DFT results

Ru hopping along the Rh/TiN coincidence interface (Rh(111) ∥ TiN(111), N-terminated), matched at 16:13 surface cells, rotated by 13.9°, TiN strained by -0.4% and -0.4%
functional: RPBE
remark: the same calculation in r2SCAN missed its lab check; an idealized interface
activation energy for migration of the Ru–vacancy pair on Rh sites along [-101]: 1.89 eV
activation energy for migration of the Ru–vacancy pair on Rh sites along [1-21]: 1.89 eV